* InTaO4 (C2/m), at 300 K: r2SCAN meta-GGA median v<sub>g</sub> (heat carriers, highest-κ direction) 2.3 km s⁻¹, median τ of heat-carrying phonons along the κ<sub>max</sub> direction 8.5 ps
* monoclinic GeSbP (Pm, No. 6), at T = 600 K: r2SCAN+rVV10 median group velocity of heat-carrying phonons along the direction of lowest thermal conductivity 1.4 km s⁻¹, median lifetime of heat-carrying phonons along the direction of lowest thermal conductivity 34 ps